With HISS, we obtain for interstitial Au in α-quartz SiO2 (P3221) (net spin 1 μB at charge +2 and 0 μB at charge +1) (remark: such values missed their lab check) an Eem^vert (e⁻ capture, initial q = +2) of 6.42 eV, a vertical optical ionization energy, electron to the conduction band, initial charge state +1 of 8.81 eV, a vertical emission energy for radiative hole capture at charge state +1 of 0.17 eV and a Franck-Condon photoionization energy for hole release from charge +2 of 2.56 eV.

Calculations on an O atom (bonded to 3 In and 1 Ga; 3.13 Å from the defect) at an O vacancy holding two H (charge +2; as one H on metal and a hydroxyl; the missing O was bonded to 2 In and 1 Zn; nearest metals In at 2.1 Å, Zn at 2.1 Å, In at 2.2 Å, Ga at 2.9 Å and Zn at 3.4 Å) in InGaZnO4 (amorphous, quench rate = 3 K/ps) with r²SCAN (remark: not checked against measurements; a learned potential made the glass; without the cell's charged background, about 0.2 eV higher per unit of positive charge; with the core hole its sign may differ) yield an O 1s binding energy shift in the initial-state approximation, relative to the O mean in the pristine film of 0.49 eV and an initial-state O 1s core-level shift (CLS) from the same atom's binding energy in the pristine structure of 0.24 eV.

With rev-vdW-DF2, we obtain for O atom adsorbed on the Al-terminated RuAl(100) surface (remark: this method missed its lab check) a formation energy relative to H2O(g) and H2(g) of -1.11 eV.

Calculations on Mo3P (I-42m) with optB88-vdW//rev-vdW-DF2 (remark: not checked against measurements) yield a ΔfH at T = 298 K, harmonic, referenced to Mo(s) + black P of -0.309 eV/atom.

With HISS, we obtain for an O vacancy near the interface of SiO2 on Si(001) (model 2) (5.2 Å into the amorphous SiO2 from interface 1, at a site bonded to 2 Si) (remark: one site in one model; a metastable level in HSE06; the same calculation in HSE06 missed its lab check) an ε(+2/+1) − E_VBM, Si of 0.67 eV.

Calculations on P at the C position (PC) in 4H-SiC (P63mc, No. 186) (polytype 4H, cubic (k) C site, charge state +1, N_def = 1E20 cm^-3, direction-averaged, carrier scattering of phonons omitted) with PBEsol (partly with r²SCAN force constants) + T-matrix and Boltzmann transport (remark: the same calculation in r2SCAN missed its lab check on dopants that give free carriers) yield a κ_lat at 300 K with the defects modeled as pure mass disorder of 344 W/m-K.

Calculations on Nd replacing Al at the 180° (10-10) DW in wurtzite-phase AlN (IDB* (zigzag) domain wall, total defect charge q = 0, one per 93 Å² of wall area, no bowing or kinks during wall motion) with HSE06 on r²SCAN+rVV10 geometries (remark: not checked against measurements) yield an Ea for the wall step through the defect, easier direction of 3.362 eV, a domain-wall step barrier through the defect, harder direction of 3.437 eV, a largest overall uphill energy for the domain wall to get past the defect, easier of the two directions of 3.470 eV, an overall activation energy for the domain wall to cross the defect, harder direction of 3.511 eV and an energy barrier for moving the defect-free domain wall over the same wall area of 3.071 eV.

With r²SCAN-D4//ωB97X-D3(BJ), we obtain for the appearance of O⁺ from gaseous SnOF under electron impact (co-products: SnF + 2 e⁻) (remark: not checked against measurements) a thermodynamic energy threshold E_thr at 0 K of 17.30 eV.

Calculations on the reaction NH3(g) → NH2* + H* (dissociative adsorption; NH2 goes to the Ga atom and H to the N atom) at two bonded surface atoms (bare Ga and bare N) on clean GaN(10-10) with its in-plane lattice constants changed by +3.0% (1.40 nm² slab cell) with r²SCAN+rVV10 (remark: not checked against measurements) yield a precursor-state adsorption energy before reaction (negative = bound) of -1.57 eV and an energy of the product relative to the separated reactants of -1.94 eV.

Calculations on CH3C(CH3)O adsorbed on Mo(110) with optB88-vdW//rev-vdW-DF2 (remark: the same calculation in rev-vdW-DF2 missed its lab check on binding energies) yield a Gibbs free energy change on adsorption (harmonic) at 200 °C and 10 Pa of -0.58 eV, a Gibbs free energy change on adsorption (harmonic) at 300 °C and 10 Pa of -0.29 eV and a Gibbs free energy change on adsorption (harmonic) at 400 °C and 10 Pa of -0.01 eV.

With r²SCAN+rVV10, we obtain for an inhibitor layer of aniline (bound by aniline → C6H6N* + H*) on bare a-HfO2 (supercell area 1.19 nm², surface density 0.8 molecules per nm²) (remark: one patch of a glass that a learned potential made) a highest occupied Kohn-Sham eigenvalue of the slab, measured from the vacuum level of -5.29 eV and a slab CBM vs. vacuum of -2.52 eV.

With CCSD(T)//ωB97X-D3(BJ), we obtain for the NF⁺ + O + 2e⁻ channel in electron ionization of gaseous FNO (remark: not checked against measurements) a thermodynamic energy threshold E_thr at 0 K of 17.93 eV.

With r²SCAN, we obtain for an O atom (bonded to 2 In, 1 Ga and 1 Zn; 2.73 Å from the defect) at interstitial H (charge +1; as a hydroxyl; nearest metals Zn at 2.3 Å, Ga at 2.4 Å, Zn at 2.7 Å, In at 2.8 Å and Ga at 2.9 Å) in a-InGaZnO (In:Ga:Zn = 3:1:2) (remark: such values missed their lab check; a learned potential made the glass) a ¹⁷O quadrupole coupling constant (C_Q) of 3.46 MHz and a ηQ of 0.40.

With ωB97M-V/C-PCM//B3LYP-D4, we obtain for the cleavage of the Si–H bond in Si(SiH3)F2-H (Si cluster model) by aqueous OH⁻ (plus 3 explicit H2O, etchant conc. 1 M, proceeding associatively) (remark: this method missed its lab check; no saddle was found, so a constrained structure stands in for it; in ωB97M-V/SMD it lies below a neighboring minimum, so is no barrier from that side) a Gibbs energy of activation for TS1 measured from the separated reactants (Si-O formation and H transfer, 25 °C) of 39.2 kJ/mol.

With r²SCAN, we obtain for PtCaSi (P213, No. 198) (DFT-r2SCAN optimised crystal structure) a ballistic conductance per unit area across the (001) plane of 0.187 ×10¹⁵ S/m², a ballistic conductance per unit area across the (110) plane of 0.202 ×10¹⁵ S/m² and a ballistic conductance per unit area across the (111) plane of 0.211 ×10¹⁵ S/m².

Calculations on an H atom (of a hydroxyl; nearest O at 0.992 and 1.80 Å; its O has In at 2.19 Å (which has 6 O), In at 2.29 Å (6 O), In at 2.33 Å (6 O)) at interstitial H (charge +1; as a hydroxyl; nearest metals In at 2.7 Å, In at 2.8 Å, In at 2.8 Å, In at 3.0 Å and In at 3.0 Å) in non-crystalline In-Ga oxide of metal composition In:Ga = 3:1 with LAK on r²SCAN geometries (remark: such values missed their lab check, which had only other elements; a learned potential made the glass; includes a lasting rearrangement of the glass) yield a ²H NMR quadrupolar coupling parameter C_Q of 0.212 MHz and a ηQ of 0.01.

With LAK on r²SCAN geometries, we obtain for an O atom (neighbours Ga at 1.89 Å (which has 4 O), Ga at 1.91 Å (4 O), Zn at 1.99 Å (3 O), Zn at 2.18 Å (4 O); 3.34 Å from the defect) at an O vacancy (charge +1; the missing O was bonded to 2 Ga and 1 Zn; nearest metals Zn at 1.9 Å, Ga at 2.1 Å, Ga at 2.3 Å, Ga at 3.2 Å and Zn at 3.2 Å) in non-crystalline Ga-Zn oxide of metal composition Ga:Zn = 1:1 (remark: not checked against measurements; a learned potential made the glass; it may ionize in a larger cell; this form is never the stable one in HSE06) an isotropic ¹⁷O hyperfine constant a_iso of -90.0 MHz, a ¹⁷O hyperfine principal value (smallest in magnitude) of -84.0 MHz, a ¹⁷O hyperfine tensor eigenvalue of second-largest magnitude of -84.0 MHz and a largest-magnitude ¹⁷O A-tensor principal component of -103 MHz.

Calculations on the gas-phase dissociative electron attachment e⁻ + GeMe(OMe) → Ge(OMe) + CH3⁻ with r²SCAN-D4//ωB97X-D3(BJ) (remark: not checked against measurements) yield a thermodynamic energy threshold E_thr at 0 K of 2.73 eV.

Calculations on Si(100)-(2×1) passivated with one H per dimer atom, in which 3.4 H/nm² have been swapped for I (lateral cell area of 1.18 nm²) with RPBE//r²SCAN+rVV10 (remark: r2SCAN+rVV10 missed its lab check on level shifts) yield a vacuum level shift relative to the unmodified surface, referenced to the electrostatic potential deep in the slab of 0.47 eV.

Calculations on B on Al's site in alpha-Al2O3 (R-3c) with r²SCAN with HSE06 band edges yield a maximum stable charge state of 1 e and a lowest stable charge state of -2 e.

With DD-RSH-CAM (Thomas-Fermi range), we obtain for amorphous indium gallium zinc oxide with In:Ga:Zn = 3:2:1 (remark: a learned potential made the glass; this method's gaps are too wide, to judge by measurements; larger cells give narrower gaps) a theoretical band gap including tail states of 4.04 eV.

Calculations on the reaction cyclo[C(CH3)CH2CH2CHCH]* → MeCpH* + H* on Pt(111) (MeCpH: 1-methylcyclopentadiene) with r²SCAN+rVV10//rev-vdW-DF2 (remark: the same calculation in rev-vdW-DF2 missed its lab check) yield an Ea from the adsorbed reactant of 0.66 eV.

Calculations on the initial uptake of Mo(CO)6 after the inhibitor 2,2,6,6-tetramethyl-3,5-heptanedione (enol) (100 Pa; a layer with a one-molecule gap in each cell wherever it stays) on adsorbate-free Mo(110) against non-crystalline Si3N4 with 4.3 NH2 and 4.3 NH per square nanometre (gas-phase precursor at a pressure of 10 Pa) with transition-state theory on optB88-vdW//r²SCAN+rVV10 (no better than guessing on published processes) (remark: r2SCAN+rVV10 missed its lab check on sticking probabilities; first steps on ideal surfaces, not a film's selectivity; one patch of a glass that a learned potential made; the slab has a lower form; this approach missed its lab check on selectivity; uptake on Mo(110) may be too high) yield a log10 of the uptake rate ratio of Mo(110) to Si3N4 at 150 °C of 9.7, a log10 of the uptake rate ratio of Mo(110) to Si3N4 at 250 °C of 8.7 and a log10 of the uptake rate ratio of Mo(110) to Si3N4 at 350 °C of 8.0.

Calculations on anatase-type TiO2 with Ti-site co-doping by 1 Be and 2 Sb per 8 formula units (lowest-energy configuration found, zero stress, space group P1) with r²SCAN+rVV10 (remark: not checked against measurements) yield a greatest distance of any O atom from its ideal site of 0.37 Å.

With RPBE on r²SCAN geometries, we obtain for Ru at the W position (RuW) in WN (Pm-3m, No. 221) (element-rich limits at μi = μi(pure element) or where a vacancy formation energy reaches zero, other compounds neglected) (remark: not checked against measurements) a heat of solution of bulk ruthenium at the W-rich limit of 1.39 eV and a heat of solution of bulk ruthenium at the N-rich limit of 0.92 eV.

With CCSD(T)//PBE0-D3(BJ), we obtain for the gas-phase reaction Zn(iPr)2 + H2O → Zn(iPr)(OH) + C3H8 (remark: not checked against measurements) a ΔH_rxn at 298 K of -78.0 kJ/mol.

With rev-vdW-DF2, we obtain for the reaction AlH(N(CH3)3)* → AlH* + N(CH3)3* on Rh(111) (remark: this method puts whole depositions too far uphill) a reaction energy with each species adsorbed separately of 0.39 eV.

With HSE06 + Boltzmann transport with a constant mean free path, we obtain for Be17Ta2 (R-3m, No. 166) (DFT-r2SCAN optimised crystal structure) (remark: not checked against measurements) a transverse orbital magnetoresistance Δρ/ρ at Bλ = 100 T nm (averaged over three axes) of 1.7 %, a transverse orbital magnetoresistance Δρ/ρ at Bλ = 1000 T nm (averaged over three axes) of 43 %, a three-axis-averaged longitudinal orbital magnetoresistance at Bλ = 100 T·nm of 1.1 % and a three-axis-averaged longitudinal orbital magnetoresistance at Bλ = 1000 T·nm of 34 %.

Calculations on the unimolecular gas-phase decomposition of CF3CHO to CF3 + HCO (parent molecule: trifluoroacetaldehyde) with ωB97M-V//ωB97X-D3(BJ) (remark: not checked against measurements) yield a bond cleavage energy at 0 K of 3.55 eV.

Calculations on the reaction Hf(NMe2)4 → Hf(NMe2)3* + NMe2* (Hf(NMe2)4 = tetrakis(dimethylamido)hafnium) at a full inhibitor layer of (dimethylamino)trimethylsilane (bound by SiMe3(NMe2) → SiC5H14N* + ½ H2; 2.0 per nm²) on clean W(110) surface (lateral cell area: 1.48 nm²) with r²SCAN+rVV10 (remark: not checked against measurements; an unconfirmed saddle; other bonds change too; the inhibitors move aside, over an unknown barrier) yield an apparent barrier (transition state vs. separated reactants) of 0.87 eV, an activation barrier from the adsorbed state of 1.57 eV and an inhibitor-induced shift in transition-state energy (inhibited minus uninhibited surface, each at its best site) of 4.46 eV.

With transition-state theory on r²SCAN+rVV10, we obtain for the reaction SiH3CH3(g) → SiH2CH3* + H* (dissociative adsorption) at the two atoms of one dimer (bare Ge and bare Ge) on clean Si(001)-2×1, with its top layer of Ge (2.36 nm² cell) (remark: this method missed its lab check on barriers) a decadic logarithm of the rate per available site in 1/s, from the gas phase over the barrier, at 1 Torr and 400 °C of 1.1, a decadic logarithm of the rate per available site in 1/s, from the gas phase over the barrier, at 1 Torr and 600 °C of 1.4, a decadic logarithm of the rate per available site in 1/s, from the gas phase over the barrier, at 1 Torr and 800 °C of 1.6, a decadic logarithm of the rate per available site in 1/s, from the gas phase over the barrier, at 1 Torr and 1000 °C of 1.8, a log10[k(400 °C)/s⁻¹], starting from the adsorbed state of 8.0 and a log10[k(600 °C)/s⁻¹], starting from the adsorbed state of 9.0.

Calculations on the gas-phase reaction Ti(NEtMe)4 + H2O → Ti(NEtMe)3(OH) + HNEtMe with ωB97M-V//PBE0-D3(BJ) (remark: not checked against measurements) yield a ΔH_rxn at 298 K of -53.7 kJ/mol, a ΔGr at 298 K and 1 bar of -66 kJ/mol, a ΔGr at 500 K and 1 bar of -75 kJ/mol and a ΔGr at 700 K and 1 bar of -85 kJ/mol.